Simulation summary

amorphous SiO2 with 4.1 OH per nm², reaction O-[C3H9Si]* + Ru(EtCp)2 → O-Ru(EtCp)* + [C3H9Si]EtCp (Ru(EtCp)2 = bis(ethylcyclopentadienyl)ruthenium) at a full inhibitor layer of (dimethylamino)trimethylsilane (bound by SiMe3(NMe2) + H* → SiC3H9* + C2H7N; 2.8 per nm²), 1.45 nm² cell by ωB97M-V//r2SCAN+rVV10 (remark: not checked against measurements; from a constrained structure, not a true saddle; one patch of a glass that a learned potential made; the slab has a lower form) -> transition-state level, with the zero of energy at the separated reactants 4.21 eV, surface reaction barrier starting from the adsorbed state 4.99 eV
Cu2O(100) model of the Cu native oxide, with 5.6 bridging OH sites per nm², reaction [C4H9S]* + Ru(EtCp)2 → EtCp* + [C4H9S]Ru(EtCp) (Ru(EtCp)2 = bis(ethylcyclopentadienyl)ruthenium) at a full inhibitor layer of butanethiol (bound by BuSH + OH* → C4H9S* + H2O; 5.6 per nm²), slab cell with a surface area of 1.43 nm² by rev-vdW-DF2//r2SCAN+rVV10 (remark: not checked against measurements; a surface atom is drawn up, over an unknown barrier; an inhibitor lifts off the surface, over an unknown barrier; from a constrained structure, not a true saddle) -> transition-state level, with the zero of energy at the separated reactants 5.67 eV